First-principles data

## a free-standing (010) film of 6 cation layers cut from antipolar orthorhombic (Pbca) HfO2, indexed on a 10.0 × 5.2 × 5.0 Å cell, with 2 × (O replaced by NH) on each face per 50 Å² cell
one-shot HSE06 on r2SCAN+rVV10 orbitals and geometries results
remark: not checked against measurements; sensitive to the arrangement of H; the k-mesh can miss a band edge
Eea relative to the bulk conduction-band edge (mean of both sides): 2.53 eV